[hybrid DFT (HSE06)] cubic GaAs, pair made of Mg on the Ga site and Zn on the Ga site (remark: Mg_Ga–Zn_Ga(-1) may not be converged; shallow levels aren't counted): highest stable charge = -1 e